Simulation summary

Task: estimate the r2SCAN meta-GGA result for Sm(OH)2Cl in Pnma (at 300 K).
Answer: κ_ph ∥ a 1.8 W/(m·K) and lattice contribution to the b-axis thermal conductivity 7.8 W/(m·K)

Q: What does r2SCAN+U give for Ca3Ge3Mo2O12 in Ia-3d (at a temperature of 600 K)?
A: The phonon thermal conductivity is 3.2 W/(m·K), the monoisotopic lattice thermal conductivity is 3.2 W/(m·K), the κ_L at 100 nm grain size is 2.7 W/(m·K), the thermal diffusivity of the lattice is 1.0 mm²/s, the heat capacity at constant volume (C_v) is 3.09 MJ/(m³ K) and the mode-heat-capacity-weighted average anharmonic linewidth as a percentage of frequency is 2.9.